Calculated properties

When the 13 O atoms (those within 4 Å of the defect) at an O vacancy holding one H (charge +1; as H on metal; the missing O was bonded to 3 In and 1 Zn; nearest metals In at 2.0 Å, Zn at 2.2 Å, In at 2.2 Å, In at 2.7 Å and Zn at 3.3 Å) in amorphous InZnO_x (In/Zn = 2/1) is calculated with r²SCAN (remark: not checked against measurements; a learned potential made the glass; without the cell's charged background, about 0.2 eV higher per unit of positive charge), the mean initial-state O 1s binding-energy shift (relative to the same atoms without the defect) is 0.06 eV.

When Ca on Ga's site next to Mn on Ga's site in wurtzite GaN [P63mc] (charge -1, spin 2, about Cs symmetry, nucleus: Ga with 4 N at 1.94 to 1.95 Å, 3.14 Å from the atom with the most spin, mean of 2 alike) is calculated with HSE (remark: the isotropic part lacks core polarization), the isotropic ⁶⁹Ga hyperfine coupling a is 13.5 MHz and the axial ⁶⁹Ga hyperfine coupling b (A∥ = a + 2b) is 0.87 MHz.